DFT results

## WS2, N migration by the interstitial mechanism, bulk 2H, charge -1
CCSD(T) embedded in RPA+ results
remark: The program warned of gap_may_close; The region's orbitals weren't clearly set apart from the rest in both structures, so the two regions may not be alike; The program warned of embedding_orbital_count_uncertain and gap_may_close; this method missed its lab check
activation energy for migration in the (0 0 1) plane: 2.90 eV

## (101̄0)-oriented Ga₅La₃MnO₁₄ surface [P321], outermost layer O, subsurface La
r²SCAN+U results
occupied surface-state level above the bulk VBM: 0.38 eV
isotropic part of the surface stress tensor (positive for tension): -0.5 N/m

## AgAlSeS [I212121], (101) surface, ending in Ag over S, from the bulk band edges
HSE06 results
ionization energy: 6.38 eV

## P2O5 [Fdd2], interstitial H, in the growth that favours it most
r²SCAN with HSE06 band edges results
E_f(q = +1, EF = E_VBM): -2.75 eV
E_f(q = 0, EF = E_VBM): 2.61 eV
E_f(q = -1, EF = E_VBM): 6.44 eV

## (001)-oriented S₂Zr₉ surface [I4₁/amd], outermost layer a half-occupied layer of Zr, subsurface 4 S and, on the other side, outermost layer a half-occupied layer of Zr, subsurface 2 Zr and 2 Zr
r2SCAN results
average surface formation energy: 1.53 J/m²
directionally averaged mean tensile surface stress f: 1.9 N/m

## (010)-oriented NbRh₂ surface [Cmmm], outermost layer a half-occupied layer of Rh, subsurface Nb
r2SCAN results
workfunction: 4.18 eV

## Y4GeO8 [Pnma], (010) surface, ending in O over O, Y and Y2GeO4, from the bulk band edges
HSE06 results
ionization energy: 6.46 eV

## Sr2ZnF6 [Cmce], (010) surface, ending in F over Zn and, on the other side, ending in F over Sr
r2SCAN results
unoccupied surface-state position below the conduction band edge: 1.19 eV
directionally averaged mean tensile surface stress f: 1.6 N/m

## AlB2-type zirconium boride, boron diffusing interstitially, path: the easiest that leads in all three directions
r²SCAN on a learned potential's paths results
migration energy for three-dimensional diffusion: 1.41 eV

## O₃PbRb₂ [Pnma], substitutional chromium impurity at the lead site (CrPb)
r²SCAN with HSE06 band edges results
remark: further charges may be stable
ZPL energy for hole capture by the 0 charge state: 2.12 eV
reorganization energy for hole capture by the q = 0 defect: 0.53 eV
average vibrational quantum for hole capture by a center of charge 0: 51 meV
lower bound to the Huang-Rhys S factor for hole capture at a centre in charge state 0: 10.4
classical barrier ΔEb for non-radiative hole capture in the 0 charge state: 1.18 eV
vertical emission energy for radiative hole capture by the 0 state: 1.59 eV

## As₄Cd₂GeSi [I4̄], substitutional phosphorus impurity at the silicon site (PSi)
r²SCAN+rVV10 with HSE06 band edges results
E(0/+1) - E_VBM: 1.00 eV
donor ionization energy (0/+1): 0.01 eV

## Cu2O [Pn-3m], Pm on Cu's site, in the growth that favours it most
r²SCAN with HSE06 band edges results
remark: further charges may be stable
defect formation energy E^f for a mid-gap Fermi level: 3.55 eV

## AlCuHg₂S₄ [I4̄], substitutional magnesium impurity at the aluminum site (MgAl)
r²SCAN with HSE06 band edges results
acceptor ionization energy (-1/0): 0.07 eV
E_CBM - E(-1/0): 1.26 eV

## Al₂Ru₃Si₃ [P1̄], aluminum antisite on the ruthenium site (AlRu), site 2i at 0.37 0.03 0.23
r²SCAN with HSE06 band edges results
remark: further charges may be stable
number of unpaired electrons per defect of charge +1: 0.00
number of unpaired electrons per defect of charge 0: 1

## GePdS₃ [C2/m], substitutional aluminum impurity at the germanium site (AlGe)
r²SCAN+rVV10 with HSE06 band edges results
acceptor ionization energy (-1/0): 0.14 eV
E_CBM - E(-1/0): 2.08 eV

## zincblende gallium(III) arsenide, tungsten diffusing interstitially, charge state 0
HSE06 results
remark: At the highest saddle the closed shell isn't the lowest electronic state; If the spin changes on the way, to 2 unpaired electrons, the barrier in r2SCAN in the smaller cell could be as low as 1.54 eV
three-dimensional migration energy: 2.01 eV

## Ge2SeS [P21/m], Ge vacancy, site 2e at 0.11 0.25 0.37
r²SCAN+rVV10 with HSE06 band edges results
number of unpaired electrons per defect of charge 0: 0.00
number of unpaired electrons per defect of charge -1: 1
number of unpaired electrons per defect of charge -2: 0.00

## (0001)-oriented AuLaSn surface [P6₃mc], outermost layer a half-occupied layer of La, subsurface Au
r2SCAN results
workfunction: 1.95 eV

## rutile germanium oxide, bromine diffusing interstitially, charge state +1
HSE06 results
migration barrier Em in the [0 0 1] direction: 0.84 eV

## Ba₂V₀.₂₅Fe₀.₇₅O₄ [P2₁/c], random mixed crystal
r²SCAN+U results
V/N: 17.2 Å^3/atom

## (010)-oriented AlAsGa₂Se₃ surface [Cm], outermost layer AlAsGa2Se3, subsurface AlAsGa2Se3
r²SCAN+rVV10 results
calculated surface band gap: 0.86 eV

## Pb2O3 [R-3], N on O's site
HSE06 results
E(+2/+3) - E_VBM: 0.09 eV
E_CBM - E(+2/+3): 2.19 eV
acceptor ionization energy (-1/0): 0.86 eV
E_CBM - E(-1/0): 1.42 eV

## (110)-oriented diyttrium tricarbide surface [I4̄3d], outermost layer C, subsurface Y
r2SCAN results
workfunction: 3.28 eV

## CaRuO3 [Pnma]
r2SCAN results
ΔHf: -2.08 eV/atom